Calculated properties

Calculations on Nb5Ru in P4/mmm, No. 123 (-1% biaxial strain in the (001) plane) with r2SCAN yield a N(E) within ~0.2 eV of EF of 0.718 states/eV per atom, a ΔE vs. the undeformed cell of 4.212 meV atom⁻¹ and a mean biaxial stress (tension positive) of -3.582 GPa.
Calculations on Hf3Zr3CoBi2 in P-62m, No. 189 (-0.5% biaxial strain in the (0001) plane) with PBEsol yield a N(E) within ~0.2 eV of EF of 0.767 states/eV per atom, a ΔE vs. the undeformed cell of 0.848 meV atom⁻¹ and a mean biaxial stress (tension positive) of -1.108 GPa.
With LDA, we obtain for Co2AlPb2 in P-3m1 a N(E) within ~0.2 eV of EF of 0.890 states/eV per atom, a Hill-averaged shear modulus GH of 21.06 GPa, an aggregate Young's modulus Y (VRH) of 56.93 GPa, a c11 of 157.8 GPa, a c12 of 65.86 GPa and a c13 of 42.32 GPa.
Calculations on Ir3PtCu2 in P4mm, No. 99 with TPSS yield a N(E) within ~0.2 eV of EF of 1.027 states/eV per atom.
Calculations on ZrNiGa in P-62m, No. 189 with optB88-vdW yield a N(E) within ~0.2 eV of EF of 0.434 states/eV per atom.
With HSE06, we obtain for Mg6BiSbN in F-43m a N(E) within ~0.2 eV of EF of 0.364 states/eV per atom.
Calculations on BaZn3Si in P4/nmm with r2SCAN yield a N(E) within ~0.2 eV of EF of 0.385 states/eV per atom.
With r2SCAN, we obtain for TiMoInC in P63mc, No. 186 a N(E) within ~0.2 eV of EF of 0.395 states/eV per atom.
With r²SCAN+rVV10, we obtain for Co2Ga2Ge in P-3m1, No. 164 (+2% biaxial strain in the (0001) plane) a N(E) within ~0.2 eV of EF of 0.685 states/eV per atom.
Calculations on In3AuAl3Ge2 in P-62m, No. 189 with r²SCAN+rVV10 (remark: doubtful) yield a N(E) within ~0.2 eV of EF of 0.327 states/eV per atom.
Calculations on Cr9Ir in C2/m, No. 12 with PBEsol (remark: doubtful) yield a N(E) within ~0.2 eV of EF of 0.847 states/eV per atom, a spin polarization near the Fermi level of 26.56 % and a maximum site-projected spin moment of 0.931 μ_B.
With PBEsol+SOC, we obtain for Pd3Co2 in Cmmm, No. 65 a N(E) within ~0.2 eV of EF of 1.038 states/eV per atom, a maximum site-projected spin moment of 1.930 μ_B and a maximum magnitude of the site-projected orbital moment of 0.088 μ_B.
Calculations on CoPt2Cu2Al in Fmm2, No. 42 (at 3 GPa) with EV93 yield a N(E) within ~0.2 eV of EF of 0.812 states/eV per atom, a spin polarization near the Fermi level of -32.60 % and a maximum site-projected spin moment of 1.421 μ_B.
Calculations on Nb3Se in Pm-3n, No. 223 with MS-B86bl yield a N(E) within ~0.2 eV of EF of 0.540 states/eV per atom.
Calculations on Zr2AgNi3In2 in P-4m2 (-3% uniaxial strain along [001]) with SOGGA11 yield a N(E) within ~0.2 eV of EF of 0.733 states/eV per atom and a stress along the uniaxial loading direction (positive for tension) of -1.650 GPa.
Calculations on Zr2O in P-3m1, No. 164 with LAK yield a N(E) within ~0.2 eV of EF of 0.276 states/eV per atom and a mean magnitude of the group velocity on the Fermi surface of 5.956 10⁵ m/s.
Calculations on Nb3B4 in Immm (+2.4% biaxial strain in the (010) plane) with v2-sregTM yield a N(E) within ~0.2 eV of EF of 0.297 states/eV per atom.
With optB88-vdW, we obtain for δ′-niobium nitride (+3% uniaxial strain along [11-20], other dimensions held) a N(E) within ~0.2 eV of EF of 0.227 states/eV per atom, a mean magnitude of the group velocity on the Fermi surface of 4.295 10⁵ m/s, a ΔE vs. the undeformed cell of 16.69 meV atom⁻¹ and a stress along the uniaxial loading direction (positive for tension) of 15.68 GPa.
Calculations on Fe3Cu2 in R-3m with r2SCAN (remark: not the ground state) yield a N(E) within ~0.2 eV of EF of 0.691 states/eV per atom, a spin polarization near the Fermi level of -60.34 % and a maximum site-projected spin moment of 2.876 μ_B.
With HSE06, we obtain for Ru8Cu in I4/mmm, No. 139 a N(E) within ~0.2 eV of EF of 0.631 states/eV per atom.
With HSE06, we obtain for Co3Al4 in I4/mmm, No. 139 a N(E) within ~0.2 eV of EF of 0.117 states/eV per atom, a spin polarization near the Fermi level of 14.21 % and a maximum site-projected spin moment of 1.746 μ_B.
Calculations on Hf4Co3Au in Pm, No. 6 (on the lattice of Hf4Pt3Au) with LDA yield a N(E) within ~0.2 eV of EF of 0.840 states/eV per atom.
With r2SCAN, we obtain for ordered Hf3Sn0.5Si0.5 in Pm-3, No. 200 a N(E) within ~0.2 eV of EF of 1.122 states/eV per atom, a Hill-averaged shear modulus GH of 50.33 GPa, an aggregate Young's modulus Y (VRH) of 132.3 GPa, a c11 of 234.2 GPa, a c12 of 61.00 GPa and a c44 of 34.42 GPa.
With LDA, we obtain for CrB-type niobium monoboride in Cmcm, No. 63 (+3% biaxial strain in the (010) plane) a N(E) within ~0.2 eV of EF of 0.240 states/eV per atom and a mean magnitude of the group velocity on the Fermi surface of 5.388 10⁵ m/s.